Calculated properties

compound	space group	case	method	net spin moment of the cell [μB]	largest spin moment on one atom [μB]
Ba2In2O5	C2/c, #15	neutral missing In atom (VIn), periodic cell with 36 atoms	r2SCAN+D3(BJ)	3	0.744